conversion of adsorbed HCOOH to adsorbed CHOH plus adsorbed oxygen on Rh(111) covered beforehand by 1.3 hfac per nm², 1.57 nm² cell, hfac: hexafluoroacetylacetonate by rev-vdW-DF2 (remark: this method missed its lab check on clean surfaces' barriers; the barrier may be too high, as the path starts above the reactants' lowest state; any barrier to entering the layer is left out) -> E_a,app (from the gas-phase reactant) 0.16 eV
reaction N2H4* → NH2NH* + H* on Ru(0001) precovered with 1.3 DMBD per nm², 1.59 nm² cell, dmbd: 2,3-dimethylbutadiene by r²SCAN+rVV10//rev-vdW-DF2 (remark: the same calculation in rev-vdW-DF2 missed its lab check on clean surfaces' barriers; any barrier to entering the layer is left out) -> E_a,app (from the gas-phase reactant) -0.69 eV
dissociation of adsorbed MoO2Br2 into adsorbed MoO2Br and Br on Al-precovered Mo(321) (5.4 Al atoms per nm²), 1.11 nm² cell by rev-vdW-DF2 (remark: this method missed its lab check on clean surfaces' barriers) -> E_a,app (from the gas-phase reactant) -5.03 eV